Calculated properties

1. Ga3Al3InP4Sb3 (space group Cm), ε_biax = +3% in the (001) plane, all other strains zero: r2SCAN E_strain 20.76 meV per atom, direction-averaged in-plane stress σip (positive for tension) 4.238 GPa